amorphous Ta92Ge8 oxide | DFT (r2SCAN) (remark: a learned potential made the glass) | static dielectric constant 18.4
amorphous 46Ta2O5-54TiO2 (mol%) | DFT (r2SCAN) (remark: a learned potential made the glass) | static dielectric constant 21.8
amorphous 58.5Al2O3-37.4MgO-4.1Nb2O5 (mol%) | r2SCAN with HSE06's shift (remark: a learned potential made the glass) | calculated Tauc gap 4.45 eV | refractive index at 633 nm 1.713
a-Si28Ge22Se50 | r2SCAN+rVV10 (remark: a learned potential made the glass) | density 3.806 g/cm³ | Young's modulus 28.6 GPa | mean coordination 2.99 | mean bond length 2.372 Å | formation energy -0.211 eV/atom
amorphous Al41Y38Hf21 oxide | r2SCAN with HSE06's shift (remark: a learned potential made the glass) | calculated Tauc gap 5.72 eV | refractive index at 633 nm 1.892
a-Si44C31H25 (2.087 g/cm3) | r2SCAN with HSE06's shift (remark: a learned potential made the glass; this method failed a lab check: refractive index) | refractive index at 633 nm 2.592
amorphous Zr79Ir21 | DFT (r2SCAN) (remark: a learned potential made the glass) | density 8.735 g/cm³ | mean coordination 12.4 | mean bond length 3.120 Å | formation energy -0.369 eV/atom
amorphous 75.8TiO2-24.2Al2O3 (mol%) | r2SCAN+rVV10 (remark: a learned potential made the glass) | density 3.734 g/cm³ | Young's modulus 143 GPa | mean coordination of the cations 5.30 | mean bond length 1.900 Å | formation energy -3.27 eV/atom
amorphous 60.1TiO2-15.3Ta2O5-17.2ZrO2-7.4Nb2O5 (mol%) | DFT (r2SCAN) (remark: a learned potential made the glass) | static dielectric constant 26.7
amorphous Si59Sr23Al18 oxide | DFT (r2SCAN) (remark: a learned potential made the glass) | static dielectric constant 6.50
amorphous 39.7SnO2-19.2In2O3-17.8Ga2O3-23.3SiO2 (mol%) | DFT (r2SCAN) (remark: a learned potential made the glass) | static dielectric constant 12.5
amorphous 74.2ZrO2-19.5Y2O3-6.3Ta2O5 (mol%) | r2SCAN with HSE06's shift (remark: a learned potential made the glass) | calculated Tauc gap 5.03 eV | refractive index at 633 nm 2.131